GeSi2O6 (No. 5) (-2.4% [001] uniaxial strain, lateral dimensions fixed) was studied in PW91, where its directional harmonic mean hole mass ⟨1/mh*⟩⁻¹ equals 3.158 m₀, its strain energy Es equals 2.839 meV/atom and its σ (uniaxial, tension positive) equals -2.969 GPa. Within GGA-PBEsol, intermetallic RuPd (No. 123) is found to have a calculated density of 12.40 g/cm3, an average nearest-neighbor distance of 2.670 Å, a cell length a of 2.670 Å, a c of 3.897 Å and an average Pd-site bond length (12 nearest neighbors) of 2.699 Å. MnFe2CoNi8 (Pmm2) (-0.8% biaxial strain in the (010) plane) was studied in GGA-PBE, where its cell length a equals 3.511 Å, its lattice parameter b equals 3.602 Å, its c equals 10.55 Å, its calculated density equals 8.653 g/cm3, its average nearest-neighbor distance equals 2.471 Å and its smallest first-neighbour distance of cobalt equals 2.433 Å. In experiments on Ni (Fm-3m), the saturation moment per atom is 0.6 μB (fcc). face-centered cubic nickel was studied in GGA-PBE, where its total magnetic moment per atom equals 0.64 Bohr magnetons per atom.